1. ZnHg2Se3 (space group P3m1), I on the Se site (next to 4 Hg), 1 of 12 replaced: HSE (remark: doubtful: it includes the strain energy of another functional's geometry) energy of substitution 0.78 eV
2. SiSn (space group Cm), Al substituting for Sn (site 5 of 5), 1 in 15: vdW-DF-C09 (remark: doubtful: it includes the strain energy of another functional's geometry) energy of substitution 0.15 eV
3. BiLuBa2O6 (space group C2/m), Ge on the Bi site, 1 of 4 replaced: r2SCAN+D3(BJ) (remark: doubtful: it includes the strain energy of another functional's geometry) energy of substitution -0.44 eV
4. Pb2Ag5O6 (space group P-31m), C on the O site, 1 of 12 replaced: GGA-PBEsol energy of substitution 4.89 eV
5. chalcopyrite CuBS2, Sn on the B site, 1 of 8 replaced: MS1 (remark: doubtful: it includes the strain energy of another functional's geometry) energy of substitution 2.67 eV
6. Al6C3N2 (space group R-3m), Fe on the Al site (next to 3 C), 1 of 24 replaced: PET-OMat-S (machine-learned potential) energy of substitution 1.74 eV
7. CoPtO2 (space group R-3m), Te on the Co site, 1 of 7 replaced: r²SCAN (remark: doubtful) energy of substitution 5.67 eV
8. Al2WTi3 (space group P4/mmm), Mo on the W site, 1 of 4 replaced: MS1 (remark: doubtful: it includes the strain energy of another functional's geometry) energy of substitution -0.25 eV